Simulation summary

Ir(C2H4)2(acac) on Ir(100), acac: acetylacetonate / rev-vdW-DF2 / ΔZPE of adsorption -0.1 eV / total net Bader charge summed over the adsorbate atoms -0.28 e / work function change upon adsorption at one adsorbate per 1.86 nm² -1.06 eV / largest harmonic frequency of the adsorbed species 3122 cm⁻¹
SiF3N(CH3)2 on the Ni/Si-terminated NiSi(010) surface (b < a < c setting) / rev-vdW-DF2 / ΔZPE of adsorption 0.02 eV / total net Bader charge summed over the adsorbate atoms -0.08 e / work function change upon adsorption at one adsorbate per 1.16 nm² -0.78 eV / largest harmonic frequency of the adsorbed species 3018 cm⁻¹
CH3CH2CH3/NiAl(100) (Al-terminated) / rev-vdW-DF2 / ΔZPE of adsorption -0.01 eV / total net Bader charge summed over the adsorbate atoms -0.08 e / work function change upon adsorption at one adsorbate per 1.0 nm² -0.26 eV / largest harmonic frequency of the adsorbed species 2999 cm⁻¹
tmeda adsorbed on Co/Si-terminated CoSi2(110), tmeda: tetramethylethylenediamine / rev-vdW-DF2 / ΔZPE of adsorption 0.12 eV / total net Bader charge summed over the adsorbate atoms 0.10 e / work function change upon adsorption at one adsorbate per 1.21 nm² -1.48 eV / largest harmonic frequency of the adsorbed species 3041 cm⁻¹
MoO2Br surface species on tetragonal MoSi2(110) with Mo and Si in the outermost layer / rev-vdW-DF2 / ΔZPE of adsorption 0.02 eV / total net Bader charge summed over the adsorbate atoms -1.20 e / work function change upon adsorption at one adsorbate per 1.25 nm² 0.38 eV / largest harmonic frequency of the adsorbed species 691 cm⁻¹
Ru(Me-amd)2(CO)2 adsorbed on Al/Ru-terminated RuAl(110), Me-amd: N,N'-dimethylacetamidinate / rev-vdW-DF2 (remark: some starts fell apart, so it may be short-lived) / ΔZPE of adsorption 0.04 eV / total net Bader charge summed over the adsorbate atoms -1.75 e / work function change upon adsorption at one adsorbate per 1.77 nm² -0.84 eV / largest harmonic frequency of the adsorbed species 3092 cm⁻¹
AlHCl2 on Al/Cu-terminated η2-CuAl(001) (axis setting b < c < a) / rev-vdW-DF2 / ΔZPE of adsorption 0.02 eV / total net Bader charge summed over the adsorbate atoms -0.42 e / work function change upon adsorption at one adsorbate per 1.23 nm² 0.41 eV / largest harmonic frequency of the adsorbed species 1875 cm⁻¹
cyclo[CH2CH2CH2CH2CH2]/Mo5Si3(110) adsorption system (Si-terminated surface) / rev-vdW-DF2 / ΔZPE of adsorption 0 eV / total net Bader charge summed over the adsorbate atoms -0.07 e / work function change upon adsorption at one adsorbate per 1.01 nm² -0.18 eV / largest harmonic frequency of the adsorbed species 2993 cm⁻¹
CH3C(CH3)NCHCH2/Ni2Al3(10-11) (Al-terminated) / rev-vdW-DF2 / ΔZPE of adsorption 0.05 eV / total net Bader charge summed over the adsorbate atoms -1.61 e / work function change upon adsorption at one adsorbate per 1.21 nm² -0.24 eV / largest harmonic frequency of the adsorbed species 3054 cm⁻¹